Computed values

Q: What does r2SCAN+rVV10 on r2SCAN geometries give for the recoil ejection of SiCl from the surface of Cl-Si(111) with one Si-Cl bond on each topmost Si atom (kick 25° from the outward normal at a random open azimuth to the group SiCl as a whole, which has 3 Si-Si bonds to the surface and whose Si lies 2.06 Å below the highest atom, 1.15 nm² cell at 0 K) (remark: the same calculation in r2SCAN missed its lab check on differences between elements' cohesive energies)?
A: The frozen-geometry removal energy E_rem of neutral SiCl is 6.44 eV.

Task: estimate the r2SCAN result for the recoil ejection of Cl from the surface of initially clean TiN(100) with 5.6 Cl atoms added per nm² (outermost Cl atom with 1 Cl-Ti bond to the surface, recoil along the outward surface normal, 0.71 nm² cell, 0 K) (remark: not checked against measurements).
Answer: rigid dissociation energy for loss of neutral Cl (no atoms relaxed) 4.24 eV

Q: What does r2SCAN give for the recoil ejection of AlF from the surface of fluorinated α-Al2O3(0001), with 15.3 bridging F per nm² (kick along the outward normal to the group AlF as a whole with ligands that it shared with its neighbours, which has 3 Al-O, 2 Al-F and 1 F-Al bonds to the surface and whose Al lies 0.84 Å below the highest atom, 1.37 nm² cell at 0 K) (remark: not checked against measurements)?
A: The frozen-geometry removal energy E_rem of neutral AlF is 13.89 eV.

Q: What does r2SCAN+rVV10 on r2SCAN geometries give for the recoil ejection of Br from the surface of initially bare Cu(111), then modified (added Br: 4.6 per nm²) (kick along the outward normal to the Br atom, which has 3 Br-Cu bonds to the surface and lies 0.01 Å below the highest atom, 0.66 nm² cell at 0 K) (remark: the same calculation in r2SCAN missed its lab check on differences between elements' cohesive energies)?
A: The rigid dissociation energy for loss of neutral Br (no atoms relaxed) is 3.46 eV.

Task: estimate the r2SCAN+rVV10 on r2SCAN geometries result for the recoil ejection of Cl from the surface of Si0.5Ge0.5(100)(2×1) with one H at each end of every dimer, after taking up 0.8 × 10¹⁴ HCl/cm² (outermost Cl atom with 1 Cl-Si bond to the surface, recoil along the outward surface normal, 1.22 nm² cell, 0 K) (remark: not checked against measurements).
Answer: rigid dissociation energy for loss of neutral Cl (no atoms relaxed) 4.25 eV

Task: estimate the r2SCAN+rVV10 on r2SCAN geometries result for the recoil ejection of Si from the surface of bare α-quartz SiO2(0001), closed by siloxane bridges (1.44 nm² slab at 0 K, Si launched along the outward normal from 0.63 Å below the top atom, 4 bonds to substrate O) (remark: not checked against measurements).
Answer: rigid dissociation energy for loss of neutral Si (no atoms relaxed) 20.95 eV

Task: estimate the r2SCAN result for the recoil ejection of O from the surface of initially clean Ru(0001) with 4.0 O atoms added per nm² (momentum imparted along the outward normal to the topmost atom, O, held to the surface by 3 O-Ru bonds, 0.76 nm² surface cell at 0 K) (remark: this method missed its lab check on differences between elements' cohesive energies).
Answer: rigid dissociation energy for loss of neutral O (no atoms relaxed) 6.13 eV

Task: estimate the RPBE on r2SCAN geometries result for the recoil ejection of Mo from the surface of initially clean Mo(110) with 3.6 H atoms added per nm² (kick along the outward normal to the Mo atom, which has 10 Mo-Mo and 1 Mo-H bonds to the surface and lies 1.07 Å below the highest atom, 0.84 nm² cell at 0 K) (remark: the same calculation in r2SCAN missed its lab check on differences between elements' cohesive energies).
Answer: rigid dissociation energy for loss of neutral Mo (no atoms relaxed) 7.22 eV

Q: What does RPBE on r2SCAN geometries give for the recoil ejection of F from the surface of fluorinated monoclinic HfO2(-111) at a coverage of 18.3 F nm⁻² (1.31 nm² slab at 0 K, F launched along the outward normal from 0.78 Å below the top atom, 2 bonds to substrate Hf) (remark: not checked against measurements)?
A: The rigid dissociation energy for loss of neutral F (no atoms relaxed) is 6.71 eV.

Q: What does r2SCAN give for the recoil ejection of O from the surface of bare rutile SnO2(110) (kick along the outward normal to the O atom, which has 2 O-Sn bonds to the surface and is outermost, 1.29 nm² cell at 0 K) (remark: not checked against measurements; not converged with the k-mesh)?
A: The rigid dissociation energy for loss of neutral O (no atoms relaxed) is 5.53 eV.

Task: estimate the HSE06 on r2SCAN geometries result for the recoil ejection of NH from the surface of rearranged form of amorphous Si3N4 with NH2 and NH (kick along the outward normal to the group NH as a whole, which has 2 N-Si bonds to the surface and whose N lies 2.12 Å below the highest atom, 1.16 nm² cell at 0 K) (remark: not checked against measurements; a learned potential made the glass).
Answer: frozen-geometry removal energy E_rem of neutral NH 7.33 eV

Task: estimate the PBEsol on r2SCAN geometries result for the recoil ejection of N from the surface of bare NbN(100) slab (momentum imparted along the outward normal to the topmost atom, N, held to the surface by 5 N-Nb bonds, 0.78 nm² surface cell at 0 K) (remark: not checked against measurements).
Answer: rigid dissociation energy for loss of neutral N (no atoms relaxed) 7.95 eV